nickel germanate (Ni2GeO4) (Fd-3m), (001)-plane biaxial strain: +1% | optB86b-vdW | largest spin moment on one atom 1.552 μB [experiment: unstrained Ni2GeO4 (cubic, Fd-3m): ordered moment = 2.2 μB (for Ni, 4.2 K)]
AuCrO2 (P63/mmc) | LDA+U (remark: not the ground state) | largest spin moment on one atom 3.000 μB